Simulation summary

Compound; Space group; Case; Method; Remark; Result
bare Ru(0001); -; ordered monolayer of the carboxylic acid C7H6O2 (R-COOH → RCOO* + ½ H2, R = phenyl), 3.17 molecules per nm², 1 per cell; r2SCAN+rVV10 on rev-vdW-DF2 geometries; not checked against measurements; "average reaction energy per adsorbate (uncoated surface and gas as reference, negative = favourable) -1.78 eV; work function Φ of the uncoated substrate 5.17 eV"
Ga-Zn-O in the amorphous phase (Ga:Zn at. ratio 2:1); -; Zn atom (bonded to 5 O at 2.00 to 2.15 Å), undefected host, quenched structure no. 1; r2SCAN; "such values missed their lab check; a learned potential made the glass"; "⁶⁷Zn quadrupolar coupling constant C_Q 15.5 MHz; EFG tensor asymmetry 0.18"
O(ads) on Rh(111) with an existing CH2CHCH2 coverage of 3.0 nm⁻²; -; simulation cell of 1.01 nm² in the surface plane; rev-vdW-DF2; -; shortest O-Rh distance (adsorbate O, surface Rh) 2.00 Å
otherwise H-saturated Si(001)(2×1); -; "reaction SiHCl3(g) → SiHCl2* + Cl* (dissociative adsorption; SiHCl2 goes to the As atom and Cl to the Si atom) at the two atoms of one dimer (bare Si and bare As), 2.36 nm² slab cell"; HSE06-D3(BJ)//r2SCAN+rVV10 with a ωB97M-V cluster correction; not checked against measurements; pre-reaction adsorption energy, negative when bound -0.46 eV
interstitial Sr in organosilicate glass (SiCOH) with a CH3/Si ratio of 2/3; -; averaged over cells with only the lowest-energy site of each counted; r2SCAN+rVV10 on r2SCAN geometries; "not checked against measurements; the glass is a bond-switching model"; ε(2+/0) − E_v 3.81 eV
α-quartz germanium(IV) oxide; P3121, No. 152; migration of the Cl_O–Vac_O pair, path: the lowest for long-range travel along one line, charge +1; PBEsol; "a rival form or path lies close; not checked against measurements"; "lowest principal component of the activation elastic dipole tensor, transition state minus the orientation average of the ground state (positive if the crystal expands) -2.8 eV; ΔP_2 (ΔP_1 ≤ ΔP_2 ≤ ΔP_3), principal values of the saddle-point elastic dipole minus the orientation-averaged ground-state dipole, positive = expansive -0.5 eV; largest eigenvalue of ΔP_ij = P_ij(saddle) − ⟨P_ij(ground state)⟩ averaged over orientations (positive for lattice expansion) 2.0 eV"
Dy-doped m-ZrO2 (P21/c), 12.5 cat% Dy, with 3.12% compensating O vacancies; -; fully relaxed, single Zr28Dy4O62 SQS; HSE06 on r2SCAN+rVV10 geometries; "not checked against measurements; a more distorted form of the stress-free polar phase is lower"; energy above the polar orthorhombic phase (Pca2_1) -51.9 meV per formula unit
Al(C2H5)2I adsorbate on Al3Ti(110), Al-terminated; -; -; rev-vdW-DF2; some starts fell apart, so it may be short-lived; "shortest Al-Ti distance (adsorbate Al, surface Ti) 3.00 Å; shortest adsorbate-surface Al-Al bond length 3.08 Å; shortest I-Al distance (adsorbate I, surface Al) 2.72 Å; length of the Al–C bond in the adsorbed state 2.02 Å; longest C-C bond length in the adsorbate 1.54 Å; length of the Al–I bond in the adsorbed state 2.99 Å"
InGaZnO4 (amorphous, low density, 5.24 g/cm³); -; Zn atom (bonded to 4 O at 1.90 to 2.22 Å), undefected host, quenched structure no. 7; HSE06 on r2SCAN geometries; "such values missed their lab check; a learned potential made the glass"; ⁶⁷Zn quadrupolar coupling constant C_Q 30.9 MHz
reaction cyclo[CH2CH2CH2CH2CH]* → cyclo[CH2CH2CH2CHCH]* + H* on Si-terminated HfSi(210) (axes b < c < a); -; -; rev-vdW-DF2; this method missed its lab check; E_TS − E_IS, with the adsorbed reactant as initial state 0.37 eV
the gas-phase reaction HfCl4 + Si(OH)(OSiH3)3 → Hf(OSi(OSiH3)3)Cl3 + HCl; -; "second reactant: a molecular model of a lone silanol; surface modeled: silica"; transition-state theory with Eckart tunneling on PW6B95-D3(BJ)//ωB97X-D3(BJ); "not checked against measurements; another of the model's groups binds in the highest saddle, which may lie too low; overstated, as the saddle lies below the reactants"; "log10 of the high-pressure-limit rate constant (cm³ molecule⁻¹ s⁻¹) at 100 °C -13.7; log10 of the high-pressure-limit rate constant (cm³ molecule⁻¹ s⁻¹) at 200 °C -14.4; log10 of the high-pressure-limit rate constant (cm³ molecule⁻¹ s⁻¹) at 300 °C -14.8; log10 of the high-pressure-limit rate constant (cm³ molecule⁻¹ s⁻¹) at 400 °C -15.0"
an antiparallel bilayer of SnS2 in AbC AcB stacking; -; sites lettered from the bottom, anions in capitals, doped by two symmetric gates, carriers at 300 K, atoms held fixed; LDA; "not checked against measurements; rough if the carriers fill a light pocket"; "Fermi level measured upward from the valence band edge for a 2D hole concentration of 3×10¹³ cm⁻² 22 meV; Fermi level measured upward from the valence band edge for a 2D hole concentration of 1×10¹³ cm⁻² 52 meV; Fermi level measured upward from the valence band edge for a 2D hole concentration of 0.3×10¹³ cm⁻² 84 meV; height of the Fermi level above the bottom of the conduction band at 0.3×10¹³ electrons per square centimeter -38 meV; height of the Fermi level above the bottom of the conduction band at 1×10¹³ electrons per square centimeter 2 meV; height of the Fermi level above the bottom of the conduction band at 3×10¹³ electrons per square centimeter 57 meV"
clean C54-TiSi2(001); -; "surface Ti atom (bonded to 8 Si, and to F of the adsorbate; 2.1 Å below the adsorbate-free surface's top heavy atom) beside intact adsorbed MoF6, coverage 0.64 × 10¹⁴ cm⁻²"; r2SCAN on r2SCAN+rVV10 geometries; "the thin slab distorts; the surface is metastable, as it has a lower form; partly dissociated, with a bond stretched by over 18%; at best metastable, as a reacted form is lower; a bond of the surface opens"; "atoms-in-molecules (AIM) charge on Ti in the ground state 1.36 e; Bader charge of Ti with the core hole (hole charge included) 0.95 e"
nitrogen-containing SiO2 on the (001) surface of silicon; -; "N atom (bonded to 3 Si at 1.71 to 1.83 Å; 3.4 Å from the defect's centre; 0.4 Å into the amorphous SiO2 from the interface) at a Si dangling bond (backed by three Si) (charge -1; 1.0 Å into the Si from the interface) in a stack"; HSE06 ΔSCF; "atoms' shifts narrowly missed their lab check; one small model of the interface"; change in the same atom's N 1s binding energy on introducing the defect -0.57 eV
the gas-phase reaction MoCl5 + cyclo[NHSiH2NHSiH2] → Mo(NHSiH2NHSiH2Cl)Cl4; -; "second reactant: a molecular model of a silazane ring of two Si; surface modeled: silicon nitride"; r2SCAN-D4//ωB97X-D3(BJ); "not checked against measurements; a structure keeps a stray imaginary mode"; activation enthalpy at 298 K relative to the separated reactants on the doublet surface -49.5 kJ/mol
polar orthorhombic (Pca21) ZrO2 with Ge on 6.25% of the cation sites; -; no applied stress, one quasirandom Zr30Ge2O64 supercell, single-domain homogeneous reversal by way of the T phase (P4_2/nmc); r2SCAN+rVV10; not checked against measurements; "energy offset of the reversed-polarization state from the starting state, without dopant migration 10.1 meV per formula unit; half of the polarisation reversal 2P_s along the c-axis 43.6 μC/cm²"
Ba-doped tetragonal (P42/nmc) HfO2 with Ba on 3.12% of cation sites and compensating vacancies on 1.56% of O sites; -; epitaxial constraint: polar phase (001), biaxial strain -2%, orientation of lowest energy for this phase, 1 SQS, Hf31BaO63; PBEsol; "not checked against measurements; the tetragonal cell is distorted, and is tetragonal only on average"; average high-frequency dielectric constant ε_∞ 5.16
Gd-doped m-ZrO2 (P21/c), 6.25 cat% Gd, with 1.56% compensating O vacancies; -; epitaxial constraint: polar phase (001), biaxial strain -3%, orientation of lowest energy for this phase, 1 SQS, Zr30Gd2O63; PBEsol; "not checked against measurements; the monoclinic phase is strongly distorted; 4f levels left out"; calculated bandgap (counting any defect levels) 3.63 eV
short-circuited W(110)/wurtzite AlN(0001)/W(110) capacitor; -; 6 cation planes thick, bcc W strained to fit the film, abrupt single-domain model, at the interface that the polarization points toward; r2SCAN+rVV10; not checked against measurements; "distance between the film's outermost cation plane and the first electrode plane 2.59 Å; electrode rumpling (first atomic layer) 0.11 Å; areal charge density σ of the nearer electrode half from Bader analysis -4.62 e/nm²; mean Bader charge on the outermost nitrogen atoms of the film -2.39 e; greatest out-of-plane protrusion of the film's N atoms past its interfacial cation layer -0.60 Å"
(110)-oriented germanium with hydrogen surface termination outside the reaction site; -; band of the antisymmetric P-H stretch of PH2 bonded to Ge (one mode per cell) at the reacting site after the step PH3(g) → PH2* + H* (at two bonded surface atoms (bare Ge and bare Ge)), lateral cell size 1.4 nm²; rev-vdW-DF2; the product may have lower forms; vibrational frequency in the harmonic approximation 2306 cm^-1
Σ29 (520)[001] symmetric tilt grain boundary in CsCl-type RuAl; -; -; r2SCAN; a lower structure may exist; "nearest-neighbor Al-Al distance (shortest) 2.60 Å; smallest distance between an aluminum atom and any ruthenium atom 2.35 Å; nearest-neighbor Ru-Ru distance (shortest) 2.57 Å"
O-transfer step from adsorbed CH3NCH(O)O to the Cu(111) surface, CH3NCH(O)O* → CH3NCHO* + O*; -; -; harmonic transition-state theory on optB88-vdW//rev-vdW-DF2; the same calculation in rev-vdW-DF2 missed its lab check on barriers; "log10(k_f/s⁻¹) at 200 °C 11.3; log10(k_f/s⁻¹) at 300 °C 11.6; log10(k_f/s⁻¹) at 400 °C 11.8; log10 of the reverse rate constant in s⁻¹ at 300 °C, per site at unit coverages 0.6"
α-TeO2; P41212; interstitial Zn; r2SCAN; -; "Bader charge on Zn for defect charge state q = +2 1.31 e; Bader charge on Zn for defect charge state q = 0 1.20 e"
gas-phase protolysis Ru(dmpd)2 + HCl → Ru(dmpd)Cl + Hdmpd; -; Hdmpd: 2,4-dimethyl-1,3-pentadiene, dmpd: 2,4-dimethylpentadienyl; transition-state theory with Eckart tunneling on PW6B95-D3(BJ)//ωB97X-D3(BJ); the same calculation in ωB97M-V missed its lab check on rates; "log10 of the high-pressure-limit rate constant (cm³ molecule⁻¹ s⁻¹) at 100 °C -18.7; log10 of the high-pressure-limit rate constant (cm³ molecule⁻¹ s⁻¹) at 200 °C -17.6; log10 of the high-pressure-limit rate constant (cm³ molecule⁻¹ s⁻¹) at 300 °C -16.8; log10 of the high-pressure-limit rate constant (cm³ molecule⁻¹ s⁻¹) at 400 °C -16.3"
Mn-for-Al substitution at the Σ5 (310)[001] symmetric tilt grain boundary in IrAl of CsCl type; -; X_Al substitutional at the GB, distance to GB plane 2.0 Å, one X atom per 0.85 nm²; r2SCAN; not checked against measurements; bulk-to-segregation-site energy difference for the solute, substitutional in bulk IrAl as reference (negative = exothermic segregation) 0.20 eV
pristine TiN(100); -; "reaction [C4H10O3Si]H* + MoO2Cl2 → [C4H10O3Si]MoOCl2(OH)* at a full inhibitor layer of butyltrihydroxysilane (bound by Si(nBu)(OH)3 → SiC4H11O3* + ½ H2; 5.6 per nm²), 1.78 nm² supercell, gas pressure 10 Pa"; transition-state theory on rev-vdW-DF2//r2SCAN+rVV10; "not checked against measurements; a higher saddle may lie on the way; with estimated vibrations"; "Arrhenius activation energy for reaction from the adsorbed state (400 °C) 2.66 eV; base-10 logarithm of the unimolecular rate constant from the adsorbed state in s⁻¹ at 400 °C -9.4; log10 k_r (reverse reaction, k_r in s⁻¹) at 400 °C 12.5; log10 of the forward rate per site in s⁻¹ at 400 °C, ignoring the reverse reaction -20.3"
splitting of surface-bound Al(CH3CH(CH2)CH3)3I into the adsorbates Al(CH3CH(CH2)CH3)3 and I on θ-CuAl2(001) terminated by aluminum; -; -; harmonic transition-state theory on RPBE//rev-vdW-DF2; -; "log10(k_f/s⁻¹) at 200 °C 7.6; log10(k_f/s⁻¹) at 300 °C 8.5; log10(k_f/s⁻¹) at 400 °C 9.1; log10 of the reverse rate constant in s⁻¹ at 300 °C, per site at unit coverages 8.4"
perovskite SrTiO3 with 4 Ca for Sr in 8 formula units; -; one quasi-random cell, (001) film at -2% biaxial strain, space group P42mc, pseudocubic axes a ≤ b, single domain at 0 K and fixed strain; PBEsol; "the same calculation in r2SCAN+rVV10 missed its lab check; the perovskite cell's tilts and polarity may come from its cation order; for one orientation of the dopants; the cell is polar, so this may be a frozen ferroelectric's response; r2SCAN+rVV10 missed a lab check of how strain shifts anatase's soft mode; omits the quantum motion that keeps real SrTiO3 non-polar"; "field-induced polarization perpendicular to the film at 1 MV/cm, for the softer field polarity 2.96 μC/cm²; energy density ∫E dP on charging to 1 MV/cm in the softer of the two out-of-plane directions 1.49 J/cm³"
clean (-111) face of ZrO2 in the monoclinic phase; -; Cl atom (bonded to 2 Zr of the surface) of reacted SiH2Cl2 (split into ClH2Si (on O and Zr) and Cl (on Zr)), coverage 0.75 × 10¹⁴ cm⁻²; HSE06 ΔSCF on r2SCAN+rVV10 geometries; "its lab check passed, but had no case like this; other products may be lower"; Cl 2p3/2 core-electron binding energy (CEBE) from the adsorbate-free substrate's vacuum level on a scale anchored to one measured line 203.32 eV
gas-phase reaction Si(CH3)3(OC(CH3)(CHC(CH3)(O))) → Hacac + Si(CH2)(CH3)2; -; Hacac: acetylacetone (enol); CCSD(T)//PBE0-D3(BJ); the same calculation in ωB97M-V missed its lab check on main-group barriers; activation enthalpy at 298 K (one step) 304.0 kJ/mol
gas-phase dissociative ionization e⁻ + BMe2(AsH3) → BMe(AsH3)⁺ + CH3 + 2 e⁻; -; -; ωB97M-V//ωB97X-D3(BJ); "not checked against measurements; the neutral has a lower form"; reaction threshold energy from thermochemistry at 0 K 10.11 eV
α-GeTe; R3m; interstitial Zn; r2SCAN+rVV10; -; "Bader charge on Zn for defect charge state q = +2 0.51 e; Bader charge on Zn for defect charge state q = 0 0.44 e"